{"formula": "Co2Zn2Ta2O9", "sg": "#165", "xc": "r2SCAN meta-GGA", "theoretical E_CBM − E_VBM over the mesh k-points only (may exceed the true E_g, taken as 0 if below 0.1 eV) [eV]": 1.71}
{"formula": "Ti2Sn3O10", "sg": "Cmm2", "xc": "DFT (PBE)", "a-axis lattice constant [Å]": 6.716, "b [Å]": 6.725, "c [Å]": 15.69, "volumetric mass density [g/cc]": 5.734, "average nearest-neighbor distance [Å]": 2.001}
{"formula": "BaSrTa2O6", "sg": "#123", "case": "uniaxial strain ε = -0.8% along [100]", "xc": "DFT (PBE)", "volume [Å³/atom]": 13.5}
{"formula": "MnFePt2", "sg": "#119", "xc": "DFT (PBE)", "a-axis lattice constant [Å]": 3.776, "c [Å]": 8.016, "volumetric mass density [g/cc]": 14.55, "average nearest-neighbor distance [Å]": 2.670, "minimum distance from Mn to its nearest neighbors [Å]": 2.670, "longest Mn bond length in the first coordination shell [Å]": 2.753}